First-principles data

DFT-PBEsol predicts that tetragonal Al4SnSiS2 (I-4, no. 82) has a hole effective mass (harmonic mean over directions) of 0.368 m0, a Hill shear modulus of 28.68 GPa, a modulus of elasticity (Hill average) of 74.48 GPa, an elastic stiffness coefficient c11 of 84.25 GPa and an elastic stiffness coefficient c12 of 53.07 GPa.